DFT results

monoclinic BrCsHI (Pm, #6) was studied in DFT-r2SCAN, where its ΔEf equals -1.14 eV atom⁻¹.
monoclinic SSc2SeTe (P2/m, #10) was studied in r2SCAN+rVV10, where its ΔEf equals -1.83 eV atom⁻¹.
Within TM, tetragonal Ag2Al2Cu2HfZr (P-4m2, #115) (remark: doubtful: it includes the strain energy of another functional's geometry) is found to have a ΔEf of -0.18 eV atom⁻¹.
Within BLYP, orthorhombic F3KLi2 (Immm, #71) is found to have a ΔEf of -3.03 eV atom⁻¹.
Within MACE-MPA-0+D3(BJ) (machine-learned potential), orthorhombic BaCl2O4Sb2Sr (Amm2, #38) is found to have a ΔEf of -2.35 eV atom⁻¹.
orthorhombic MoP3SnTa3 (Amm2, #38) was studied in WC (remark: doubtful: it includes the strain energy of another functional's geometry), where its ΔEf equals -0.56 eV atom⁻¹.
trigonal AlGaIn2N4 (P3m1, #156) was studied in r2SCAN+D4 (remark: doubtful: it includes the strain energy of another functional's geometry), where its ΔEf equals -0.60 eV atom⁻¹.
Within PET-MAD-S 1.6 (machine-learned potential), trigonal AlGa5N4P2 (P3m1, #156) is found to have a ΔEf of -0.49 eV atom⁻¹.
Within SCAN, monoclinic Cu2MgSeSnTe3 (Cm, #8) (remark: doubtful: it includes the strain energy of another functional's geometry) is found to have a ΔEf of -0.38 eV atom⁻¹.
Within DFT-HSE06, trigonal CaO6SeSi (P312, #149) is found to have a ΔEf of -1.98 eV atom⁻¹.
Within SevenNet-0 (machine-learned potential), hexagonal ScSe (P6_3/mmc, #194) is found to have a ΔEf of -1.62 eV atom⁻¹.
orthorhombic Mo2PSn (Pmn2_1, #31) was studied in DFT-r2SCAN, where its ΔEf equals -0.15 eV atom⁻¹.
Within MS-PBEl, hexagonal CuPY (P-62m, #189) (remark: doubtful: it includes the strain energy of another functional's geometry) is found to have a ΔEf of -0.81 eV atom⁻¹.
Within DFT-r2SCAN, Lu2CuAl3 (Cm) is found to have a ΔEf of -0.48 eV atom⁻¹.
Within DFT-HSE06, tetragonal AsBr2Ca3I (P4/mmm, #123) is found to have a ΔEf of -1.86 eV atom⁻¹.
WMoRu3Rh3 (Amm2) was studied in DFT-PBEsol, where its ΔEf equals -0.20 eV atom⁻¹.
Within DFT-PBEsol, rhombohedral Al2In3NSb4 (R3m, #160) is found to have a ΔEf of 0.04 eV atom⁻¹.
Within SOGGA, Y3Zr (Pm-3m) is found to have a ΔEf of 0.11 eV atom⁻¹.
Within DFT-r2SCAN, tetragonal Ca2Cu (I4/mmm, #139) is found to have a ΔEf of -0.01 eV atom⁻¹.
InGa3P3Sb (Pm) was studied in BEEF-vdW, where its ΔEf equals -0.23 eV atom⁻¹.
trigonal Al2C2Sr (P-3m1, #164) was studied in DFT-r2SCAN, where its ΔEf equals -0.28 eV atom⁻¹.
Within DFT-PBEsol, rhombohedral CdHgSe4Zn2 (R3m, #160) is found to have a ΔEf of -0.50 eV atom⁻¹.
Within mBEEF, rhombohedral CInTa2 (R3m, #160) is found to have a ΔEf of -0.41 eV atom⁻¹.
RbK2Ag3Sb2 (R-3m) was studied in rev-vdW-DF2, where its ΔEf equals -0.35 eV atom⁻¹.